DFT results

At the HSE06-D3(BJ)//r2SCAN+rVV10 level, the etch step (*O)2(*S)SiF + HF(g) → (*O)2SiF2 + *SH (HF breaking the Si-S back bond; S in place of one of the site's O neighbours) on α-cristobalite SiO2(101) with 4.9 single silanols per nm² (1.63 nm² cell) (remark: r2SCAN+rVV10 missed its lab check on barriers; a higher saddle may lie on the way) shows an activation barrier relative to the adsorbed reactants of 1.76 eV, an E(TS) − E(separated reactants) of 1.07 eV and a reverse barrier height of 1.07 eV.
According to LDA on r2SCAN geometries, the (4,2) stacking fault on (0001) in CSi in P6_3mc, No. 186 (4H polytype, Zhdanov notation read towards the Si face) has an electron potential-energy step across the fault, towards the cation face of -0.125 eV.
According to r2SCAN+rVV10, the etch step (*Si)2SiF2 + HCl(g) → (*Si)SiClF2 + *SiH (HCl breaking the Si-Si back bond; once the site has reacted with 1 F2) on slab of Si(111) whose top-layer atoms are each capped with one F (A_cell = 1.15 nm²) (remark: an adsorbed atom starts beneath the surface; its k-points omit Γ, so the gap may be too wide) has a highest occupied level of the slab relative to the vacuum level before reaction of -6.98 eV and a slab LUMO energy vs. vacuum before the reaction step of -5.51 eV.
According to HSE06 hybrid DFT, a Zn-on-Ga antisite in indium gallium zinc oxide InGaZnO4 in P2/m, No. 10 (Ga and Zn ordered in rows, charge +1, spin 1, about Cs symmetry, nucleus: O with 1 Ga at 1.93 Å and 2 Zn at 2.05 to 2.08 Å, with the most spin, mean of 2 alike) has a ¹⁷O A-tensor eigenvalue of smallest magnitude of 31.3 MHz, a ¹⁷O HFC principal value Aii (second largest in magnitude) of 31.6 MHz, a ¹⁷O A-tensor eigenvalue of largest magnitude of -139 MHz and a core correction A1c to the ¹⁷O Fermi-contact hyperfine coupling of 49.1 MHz.
At the rev-vdW-DF2//r2SCAN+rVV10 level, the reaction MeSH → SMe* + H* (by S-H scission; MeSH = methanethiol) on clean Mo(110) surface (in-plane cell area 1.12 nm²) (remark: not checked against measurements) shows a ΔE_rxn (separated reactants → adsorbed products) of -3.20 eV.
At the rev-vdW-DF2 level, the elementary step TiF4* + SiH3* → TiF3* + SiH3F* on Si-terminated C54-TiSi2(111) (remark: this method puts whole depositions too far uphill) shows an energy change of the surface reaction, each species adsorbed on its own of -0.19 eV.
According to r2SCAN+rVV10, MoOF4 adsorbed on a full inhibitor layer of bis(dimethylamino)dimethylsilane (bound by SiMe2(NMe2)2 → SiC4H12N* + C2H6N*; 1.3 per nm²) on clean W(110) surface (in-plane cell area 1.48 nm²) (remark: not checked against measurements) has a molecular adsorption energy (negative if bound) of -1.73 eV.
At the harmonic transition-state theory on RPBE//rev-vdW-DF2 level, CHCC(a) → CH(a) + C2(a), θ-CuAl2(001), Al termination shows a log10 kb (s⁻¹ per site, unit coverages) at 300 °C of 0.3.
At the r2SCAN+rVV10 level, Hf0.5Zr0.5O2 (Pca2₁) doped with Ti at 6.25% of the cation sublattice ((001) film, +2% biaxial strain, one Hf15Zr15Ti2O64 SQS) shows a Ti effective coordination number of 5.4, a mean Ti bond length of 1.981 Å, a Hf effective coordination number of 6.5, a mean Hf bond length of 2.134 Å, a Zr effective coordination number of 6.6 and a mean Zr bond length of 2.151 Å.
According to rev-vdW-DF2, the reaction Ru(Me-amd)2* + H* → Ru(Me-amd)* + HMe-amd* on Al-terminated RuAl(100) (HMe-amd: N,N'-dimethylacetamidine, Me-amd: N,N'-dimethylacetamidinate) (remark: this method missed its lab check; only an estimate, as no saddle converged) has an Ea relative to separately adsorbed reactants of 1.98 eV.
At the r2SCAN meta-GGA level, Cl_Ni at the Σ11 (113)[1-10] symmetric tilt grain boundary in CaF2-type NiSi2 (1 solute atom per 0.72 nm²) (remark: not checked against measurements; the solute relaxes over 1 Å off that site) shows an impurity segregation energy at the most favourable site with respect to a substitutional lattice site in bulk NiSi2 (negative = exothermic) of -2.61 eV.
At the r2SCAN+rVV10 level, B-doped layered hexagonal GaN (4.17% of cation sites, layers held flat) (film constrained in plane to the (0001) net of the wurtzite phase, equibiaxial strain +1%, alloy modeled by one Ga46B2N48 SQS) (remark: not checked against measurements) shows an energy above the wurtzite film of 496.5 meV per formula unit.
At the scalar-relativistic MP2 level, a neutral Ru atom interacting with a neutral W atom in vacuum (lowest-lying state found, central collision (b = 0), energy in the centre-of-mass frame) (remark: not checked against measurements; lacks spin-orbit coupling, which matters here; less sure, as one determinant describes the pair poorly) shows a distance of closest approach r0 at E = 100 eV of 1.144 Å.
At the ωB97M-V/C-PCM//B3LYP-D4 level, the aqueous cleavage of the Si-Si bond of Si(OH)-Si across the dimer of a nine-atom cage cut from Si(100) and capped with H (a cluster model of silicon) by HF (3 further explicit waters, etchant at 1 mol/L, associative path) (remark: this method missed its lab check) shows a complexation free energy at 25 °C (reactant complex minus separated reactants) of 20.8 kJ mol⁻¹, a free-energy difference at 25 °C (first intermediate, an adduct, minus separated reactants) of 67.5 kJ mol⁻¹, a ΔG(TS2, Si–Si cleavage) vs. separated reactants at 25 °C of 67.5 kJ mol⁻¹, a G_rel of intermediate 2 after bond scission and attachment of a new group to the center (25 °C, reference: separated reactants) of 60.6 kJ mol⁻¹, a ΔG(TS3, 2 H transfers) vs. separated reactants at 25 °C of 60.4 kJ mol⁻¹ and a ΔG(separated reactants → product complex) at 25 °C of -87.4 kJ mol⁻¹.
According to r2SCAN meta-GGA, an O atom (bonded to 3 In and 1 Ga; 3.92 Å from the defect) at an O vacancy (charge 0; the missing O was bonded to 3 In and 1 Ga; nearest metals In at 2.1 Å, In at 2.1 Å, Ga at 2.2 Å, In at 2.4 Å and In at 2.6 Å) in amorphous In-Ga-Zn oxide (In:Ga:Zn = 3:1:1) (remark: such values missed their lab check; a learned potential made the glass; it may ionize in a larger cell) has a nuclear quadrupole coupling constant C_Q of ¹⁷O of 1.98 MHz and a quadrupolar asymmetry parameter ηQ of 0.42.
According to LC-ωPBE-D3(BJ)/SMD//B3LYP-D4, the wet-etch step in which aqueous HF2⁻ breaks the Ge-O bond of the SiGe oxide model Ge(OH)2F-OSiH3 (3 added explicit waters, c(etchant) = 1 mol/L, along the associative path) (remark: this method missed its lab check) has a complexation free energy at 25 °C (reactant complex minus separated reactants) of 14.8 kJ mol⁻¹, a ΔG of TS1 for Ge-F bond formation at 25 °C with respect to the separate reactants of 22.1 kJ mol⁻¹, a free-energy difference at 25 °C (first intermediate, an adduct, minus separated reactants) of -7.2 kJ mol⁻¹, a Gibbs free energy ΔG at 25 °C of the second transition state, in which the Ge–F bond forms and hydrogen is transferred, referenced to infinitely separated reactants of 26.4 kJ mol⁻¹, a relative Gibbs energy of the adduct INT2 (25 °C, separated reactants as zero) of 10.9 kJ mol⁻¹ and a ΔG(INT3, adduct) vs. separated reactants at 25 °C of 1.5 kJ mol⁻¹.
According to r2SCAN molecular dynamics, the recoil ejection of O from the surface of fluorinated monoclinic HfO2(001), with 7.6 bridging F per nm² (momentum imparted along the outward normal to O lying 1.71 Å below the uppermost atom and held to the surface by 3 O-Hf bonds, 1.06 nm² surface cell at 0 K) (remark: not checked against measurements; from the kinematics of one elastic head-on hit from behind, so not a sputtering threshold) has a minimum He ion energy needed to transfer the threshold recoil energy of 18.5 eV, a minimum Ne ion energy needed to transfer the threshold recoil energy of 12.0 eV, a minimum Ar ion energy needed to transfer the threshold recoil energy of 14.5 eV, a minimum Kr ion energy needed to transfer the threshold recoil energy of 22.0 eV, a minimum Xe ion energy needed to transfer the threshold recoil energy of 30.6 eV and a min. e-beam energy for threshold recoil of 80.1 keV.
At the r2SCAN on r2SCAN+rVV10 geometries level, a Hf atom (bonded to 2 Cl and 10 C) of intact adsorbed HfCp2Cl2 on clean Cu(111) surface (adsorbed at a surface density of 1.14 × 10¹⁴ per cm²) shows a ground-state Bader charge of Hf of 2.17 e.
At the r2SCAN+rVV10 with HSE06 band edges level, interstitial W in 1T-HfS2 in P-3m1, No. 164 (chemical potentials referenced to the elemental phases) (remark: a lower state may be missing; not checked against measurements) shows an E_form (EF at midgap) of 0.83 eV and a thermodynamically stable charge state at EF = E_VBM + Eg/2 of 2 e.
At the optB88-vdW//rev-vdW-DF2 level, the decomposition of adsorbed Ir(acac)3 to adsorbed Ir(acac)2 and adsorbed acetylacetonate on the iridium (111) surface precovered with 5.0 oxygen atoms per square nanometer (1.61 nm² cell, acac: acetylacetonate) (remark: the same calculation in rev-vdW-DF2 missed its lab check on clean surfaces' barriers; the clean surface was searched harder than the layer; DFT didn't follow the whole path; the clean surface's value is doubtful) shows a TS energy shift, covered minus clean surface, gas-referenced of 0.28 eV.
At the scalar-relativistic r2SCAN level, a neutral Si atom interacting with a neutral Rh atom in vacuum (lowest state found, E_int/Vnn, with Vnn the nuclear repulsion energy) (remark: not checked against measurements) shows a screening function at r = 1.8 Å of -0.000646 and a screening function at r = 2 Å of -0.000911.
According to r2SCAN meta-GGA, an H atom (neighbours In at 1.81 Å (which has 5 O), In at 2.29 Å (5 O), In at 2.42 Å (5 O); nearest O at 2.44 and 2.63 Å) at interstitial H (charge -1; as H on metal; nearest metals In at 1.8 Å, In at 2.3 Å, In at 2.4 Å, Zn at 2.7 Å and In at 3.4 Å) in amorphous indium gallium zinc oxide with an atomic ratio of In:Ga:Zn = 5:1:3 (remark: such values missed their lab check, which had only other elements; a learned potential made the glass; usually not the lowest form at this charge; includes a lasting rearrangement of the glass) has a C_Q(²H) of 0.048 MHz and a quadrupolar asymmetry parameter ηQ of 0.37.
According to DFT-LDA, substoichiometric polar Pca2_1 Hf0.5Zr0.5O2 with uncompensated oxygen vacancies occupying 3.12% of the O sublattice ((001) film, +2% biaxial strain, one Hf16Zr16O62 SQS) (remark: not checked against measurements) has a mean static dielectric constant at fixed strain of 24.7, an out-of-plane static dielectric constant at fixed strain of 24.2, an average ion-clamped dielectric constant ε∞ of 5.86, an εaa(0) at fixed strain, a being the long axis of 22.2, a static relative permittivity εr along the b axis at constant strain of 27.6 and a static dielectric constant parallel to the polarization axis c at constant strain of 24.2.
According to r2SCAN meta-GGA, intermetallic YCuIn in P-62m, No. 189 has a cell length a of 7.458 Å and a length of lattice vector c of 3.911 Å.